strontium yttrium indium sulfide Sr2YInS5 (Cmc21, No. 36), (010) slab, top layer S, then In
functional: DFT (r2SCAN)
shift of the outer S atoms toward the vacuum, relative to the slab midplane: -0.07 Å

BaCl2·H2O (Pnma, No. 62), chlorine interstitial
functional: r2SCAN with HSE06 band edges
zero-phonon line for electron capture in charge state 0: 4.95 eV
relaxation energy for electron capture in charge state 0: 2.55 eV
emission maximum assuming radiative electron capture by a center of charge 0: 2.40 eV
free-to-bound emission linewidth at 300 K (electron capture in charge state 0): 0.90 eV